First-principles data

According to DFT-r2SCAN, an Ir interstitial (Ir_i) in GaN (charge +3, atom: Ga with 4 N at 1.81 to 2.10 Å and 1 Ir at 2.33 Å, 2.3 Å from the defect) has a ground-state q_Bader(Ga) of 1.58 e and a Ga Bader charge variation ΔQ with respect to the perfect lattice of -0.03 e.